First-principles data

Within N12, Na(Ba) in Ba₃NiO₄ (R3̄c) (1 in 12) (remark: doubtful: it includes the strain energy of another functional's geometry) is found to have a substitution energy of 2.99 eV.